r2SCAN+D3(BJ) gives CuAu-ordered AlGaAs2 (P-4m2) an energy of mixing from GaAs and AlAs in the F-43m structure of 3.564 meV/atom.